Calculated properties

| formula | symmetry | system | functional | remark | result |
|---|---|---|---|---|---|
| V_Si(H)_3 defect near the interface of a SiO₂ overlayer on Si(001), model 2 | - | 2.7 Å deep in Si, measured from interface 1 | HSE06 | one site in one model; one charge is only metastable; includes a wider rearrangement of the stack; this method missed its lab check | Fermi energy relative to the Si VBM at which charge states 0 and -1 are equally stable 1.15 eV |
| hafnium orthosilicate | I4₁/amd | Ti–H defect pair (Ti_{Hf}–Hᵢ), charge 0, spin 1/2, about C1 symmetry, nucleus: O with 1 Si at 1.62 Å, 1 Hf at 2.11 Å and 1 Ti at 2.17 Å, 2.17 Å from the atom with the most spin | r²SCAN on HSE06 geometries | - | spin-up minus spin-down electron count in the atom's Voronoi cell -0.002 electrons |
| otherwise H-covered 2×1 surface of 3C-SiC(001) | - | reaction Br* + H* → HBr(g) (recombinative desorption) at the two atoms of one dimer (Si-Br and Si-H), 1.52 nm² surface cell | r²SCAN+rVV10 | - | zero-point vibrational energy (ZPVE) correction to the reaction energy for forming the separated products -0.13 eV |
| hydroxylated rutile SnO2(110), with 4.7 terminal OH and 4.7 bridging OH per nm² | - | etch step *Sn + *OH + HBr(g) → *Sn-Br + H2O(g) (HBr turning OH into H2O), 1.29 nm² surface cell | HSE06-D3(BJ)//r²SCAN+rVV10 | not checked against measurements; a higher saddle may lie on the way; a lower path may exist; sensitive to the slab's thickness; the saddle covers only a later part of the step | transition-state energy relative to the separated reactants -0.11 eV |
| amorphous In-Ga-Zn oxide (In:Ga:Zn = 1:2:1) | - | Zn atom (neighbours O at 1.98, 1.98, 2.00 and 2.01 Å; nearest metal Ga at 2.79 Å), defect-free, quenched sample 6 | r²SCAN ΔSCF | not checked against measurements; a learned potential made the glass | XPS chemical shift ΔE_b of the Zn 2p level relative to its mean in the defect-free film 0.02 eV |
| yttrium aluminum garnet (Y₃Al₅O₁₂) | - | Au-for-Al substitution (Au_{Al}), substitutional on Wyckoff site 24d with 4 oxygen atoms around it at a mean 1.77 Å, each species in equilibrium with its pure element | r²SCAN with HSE06 band edges | not checked against measurements | defect formation energy at mid-gap 10.28 eV; favoured charge state with the Fermi energy at the middle of the band gap -1 e |
| SiO2 on Si0.75Ge0.25(110) strained to Si | - | Si dangling bond (backed by three Si, a centre of the Pb family) with added OH near the interface, 1.0 Å into the Si0.75Ge0.25 from interface 1 | HSE06 | one site in one model; the site was built around H, so may be tight; a lower structure may be missing; its depth differs with its charge; not checked against measurements | OH-radical binding energy (bound if >0), q = 0 before and after binding 4.57 eV; E_bind (> 0 for bound) with respect to free OH•, E_F at VBM(Si₀.₇₅Ge₀.₂₅) 4.57 eV; ΔE_b (positive if bound) vs. free •OH, E_F = (E_VBM + E_CBM)/2 of Si₀.₇₅Ge₀.₂₅ 4.57 eV; OH binding energy (positive = bound), free-radical reference, Fermi level at the bottom of the Si₀.₇₅Ge₀.₂₅ conduction band 4.32 eV |
| baddeleyite (zirconium oxide) | - | N–Sr defect pair (N_{O}–Sr_{Zr}), charge +3, on the O site with 3 Zr at 2.05 to 2.16 Å, atom: O with 1 N at 1.27 Å, 2 Zr at 2.27 to 2.60 Å and 1 Sr at 2.41 Å, 1.3 Å from the defect | HSE06 ΔSCF on r²SCAN geometries | such values missed their lab check | O 1s core-level shift relative to the same site in the perfect crystal 4.98 eV; O 1s binding energy minus its site-averaged value in the defect-free lattice 4.73 eV |